## Mo(110) with one threefold-site O atom per two top-layer Mo atoms (2×1 periodicity), surface Mo atom (bonded to H, O and 10 Mo, and to C of the adsorbate; 1.0 Å below the adsorbate-free surface's top heavy atom) beside intact adsorbed GaMe3, coverage 0.89 per nm²
r²SCAN ΔSCF on r²SCAN+rVV10 geometries results
remark: its lab check passed, but had no case like this; at best metastable, as a reacted form is lower
binding energy of the Mo 3d5/2 photoemission line (zero at the Fermi level, calibrated using one measured line): 228.19 eV
Mo 3d5/2 relative binding energy (substrate line set to zero): 0.29 eV
initial-state contribution to the Mo 3d5/2 core-level shift relative to the substrate peak: 0.46 eV
final-state relaxation term in BE(Mo 3d5/2) − BE(substrate Mo 3d5/2): -0.17 eV